The B_Ge defect (6-fold site) in Ge3Si3N8 (space group #44) (site fraction 1/6) was studied in DFT-LDA, where its net magnetic moment of the simulation cell (spin only) equals 0.985 Bohr magnetons and its largest on-site spin moment equals 0.137 Bohr magnetons.

The As_Si defect (next to 4 Si) in SnSi2 (space group #119) (5% As-doped) was studied in DFT (PBE) (remark: doubtful), where its net magnetic moment of the simulation cell (spin only) equals 0.341 Bohr magnetons and its largest on-site spin moment equals 0.016 Bohr magnetons.

Within r2SCAN meta-GGA, the In_Pb defect (site 2 of 2) in Pb4CdSnTe6 (space group #164) (site fraction 1/12) (remark: doubtful) is found to have a net magnetic moment of the simulation cell (spin only) of 0.463 Bohr magnetons and a largest on-site spin moment of 0.083 Bohr magnetons.

The v_In^{0} defect in InAlN2 (space group #31) (32-site supercell) was studied in RPBE, where its net magnetic moment of the simulation cell (spin only) equals 3 Bohr magnetons and its largest on-site spin moment equals 0.656 Bohr magnetons.

The v_Ba^{0} defect in BaSrTiO4 (space group #107) (35-site supercell) was studied in DFT (PBEsol), where its net magnetic moment of the simulation cell (spin only) equals 2 Bohr magnetons and its largest on-site spin moment equals 0.143 Bohr magnetons.

The I_Se defect (site 1 of 3) in Ga4Se3S (space group #156) (8.33% I-doped) was studied in r2SCAN+D3(BJ) (remark: doubtful: the moment doesn't fit the electron count, so bands are partly filled on this k-mesh), where its net magnetic moment of the simulation cell (spin only) equals 0.778 Bohr magnetons and its largest on-site spin moment equals 0.050 Bohr magnetons.

S substituting for P in Al3PAsSb (space group P3m1) (1 in 4) was studied in r2SCAN meta-GGA (remark: doubtful), where its net magnetic moment of the simulation cell (spin only) equals 0.444 Bohr magnetons and its largest on-site spin moment equals 0.019 Bohr magnetons.

The C_N defect in zinc-blende AlN (site fraction 1/27) was studied in DFT (PBEsol), where its net magnetic moment of the simulation cell (spin only) equals 0.999 Bohr magnetons and its largest on-site spin moment equals 0.276 Bohr magnetons.

Within PW91, the C_N defect in Mg2SnSiN4 (space group #82) (site fraction 1/20) is found to have a net magnetic moment of the simulation cell (spin only) of 0.999 Bohr magnetons and a largest on-site spin moment of 0.325 Bohr magnetons.

Within PBEsol+U, a neutral Cu interstitial in K2NiO2 (space group I4/mmm) (under -1% of biaxial strain in the (001) plane, 25-atom cell) is found to have a net magnetic moment of the simulation cell (spin only) of 9 Bohr magnetons and a largest on-site spin moment of 1.417 Bohr magnetons.

Within revPBE, the As_Se defect in Sn2S3Se (space group #44) (site fraction 1/4) (remark: doubtful) is found to have a net magnetic moment of the simulation cell (spin only) of 0.333 Bohr magnetons and a largest on-site spin moment of 0.133 Bohr magnetons.

Within PBE0, the Cd_Te^{0} defect in CdTe (space group #156) (36-site supercell) (remark: doubtful) is found to have a net magnetic moment of the simulation cell (spin only) of 0.000 Bohr magnetons.

The v_Al^{0} defect (site 5 of 5) in GaAl5N6 (space group #8) (36-site supercell) was studied in mBJ, where its net magnetic moment of the simulation cell (spin only) equals 3 Bohr magnetons and its largest on-site spin moment equals 0.505 Bohr magnetons.

The Ir_Pt defect in Ti2Pt2SiGe (space group #115) (site fraction 1/8) was studied in r2SCAN meta-GGA (remark: doubtful: the moment doesn't fit the electron count, so bands are partly filled on this k-mesh), where its net magnetic moment of the simulation cell (spin only) equals 0.776 Bohr magnetons and its largest on-site spin moment equals 0.096 Bohr magnetons.

Within DFT (PBE), the Li_Zn defect in ZnGeCSe (space group #24) (12.5% Li-doped) (remark: doubtful) is found to have a net magnetic moment of the simulation cell (spin only) of 0.000 Bohr magnetons and a largest on-site spin moment of 0.000 Bohr magnetons.

Within PW91, the S_N defect (site 1 of 4) in α-Si3N4 (site fraction 1/16) is found to have a net magnetic moment of the simulation cell (spin only) of 1 Bohr magnetons and a largest on-site spin moment of 0.230 Bohr magnetons.

Se substituting for As in wurtzite BAs (space group P63mc) (under -2% of biaxial strain in the (0001) plane, 1 in 18) was studied in DFT (PBE) (remark: doubtful), where its net magnetic moment of the simulation cell (spin only) equals 0.143 Bohr magnetons and its largest on-site spin moment equals 0.004 Bohr magnetons.

Within DFT (PBE), the Mn_Ni defect in B2 NiGa (space group #221) (site fraction 1/16) (remark: doubtful) is found to have a net magnetic moment of the simulation cell (spin only) of 1.331 Bohr magnetons.

The v_As^{0} defect (site 1 of 4) in GaAl5As6 (space group #25) (24-site supercell) was studied in DFT (PBEsol) (remark: doubtful: the moment doesn't fit the electron count, so bands are partly filled on this k-mesh), where its net magnetic moment of the simulation cell (spin only) equals 0.735 Bohr magnetons and its largest on-site spin moment equals 0.054 Bohr magnetons.

Within PW91, vanadium at the Mo position in K2MoO4 (space group #227) (25% V-doped) is found to have a net magnetic moment of the simulation cell (spin only) of 1 Bohr magnetons and a largest on-site spin moment of 0.159 Bohr magnetons.

Within DFT (PBEsol), a neutral Ga vacancy in spinel ZnGa2O4 (space group Fd-3m) (28-atom cell) is found to have a net magnetic moment of the simulation cell (spin only) of 3.001 Bohr magnetons and a largest on-site spin moment of 0.365 Bohr magnetons.

Sb substituting for S in Cd2SSe (space group P3m1) (1 in 9) was studied in DFT (PBE), where its net magnetic moment of the simulation cell (spin only) equals 1 Bohr magnetons and its largest on-site spin moment equals 0.220 Bohr magnetons.

The v_Ni^{0} defect in CdNiO2 (space group #166) (32-site supercell) was studied in DFT (PBEsol) (remark: doubtful: the moment doesn't fit the electron count, so bands are partly filled on this k-mesh), where its net magnetic moment of the simulation cell (spin only) equals 2.653 Bohr magnetons and its largest on-site spin moment equals 1.425 Bohr magnetons.

Within PBE+D3(BJ), Cl substituting for Se (site 2 of 5) in Hf2Sn2S3Se5 (space group Pm) (1 in 10) (remark: doubtful) is found to have a net magnetic moment of the simulation cell (spin only) of 0.370 Bohr magnetons and a largest on-site spin moment of 0.059 Bohr magnetons.

The v_Si^{0} defect (site 7 of 9) in Si9Ge3N16 (space group #1) (28-site supercell) was studied in DFT-LDA (remark: doubtful: the run may have ended in a false, metastable or unconverged electronic or spin state), where its net magnetic moment of the simulation cell (spin only) equals 1.967 Bohr magnetons and its largest on-site spin moment equals 0.646 Bohr magnetons.

Within DFT (PBEsol), the v_Si^{0} defect (site 1 of 5) in GeSi5N8 (space group #6) (28-site supercell) is found to have a net magnetic moment of the simulation cell (spin only) of 3.957 Bohr magnetons and a largest on-site spin moment of 0.579 Bohr magnetons.

Within DFT-LDA, the Ga_Sb^{0} defect in GaAlAsSb (space group #160) (28-site supercell) is found to have a net magnetic moment of the simulation cell (spin only) of 0.013 Bohr magnetons and a largest on-site spin moment of 0.001 Bohr magnetons.

The Al_Ge defect (site 2 of 2) in Ge3SiO8 (space group #5) (site fraction 1/6) was studied in DFT-LDA, where its net magnetic moment of the simulation cell (spin only) equals 1 Bohr magnetons and its largest on-site spin moment equals 0.211 Bohr magnetons.

Within DFT (PBE), the Ga_Ge defect in SiGeO4 (space group #30) (site fraction 1/4) is found to have a net magnetic moment of the simulation cell (spin only) of 0.960 Bohr magnetons and a largest on-site spin moment of 0.126 Bohr magnetons.

The Cu_Zn defect in ZnAl2O4 (space group #63) (site fraction 1/6) was studied in DFT (PBEsol), where its net magnetic moment of the simulation cell (spin only) equals 0.998 Bohr magnetons and its largest on-site spin moment equals 0.589 Bohr magnetons.

Within PBE+D4, the v_Si^{0} defect in low cristobalite (SiO2) (24-site supercell) is found to have a net magnetic moment of the simulation cell (spin only) of 4 Bohr magnetons and a largest on-site spin moment of 0.936 Bohr magnetons.

A neutral Li-on-Ti antisite in Li2TiSiO5 (space group P4/nmm) (36-atom cell) was studied in DFT (PBEsol), where its net magnetic moment of the simulation cell (spin only) equals 2.965 Bohr magnetons and its largest on-site spin moment equals 0.976 Bohr magnetons.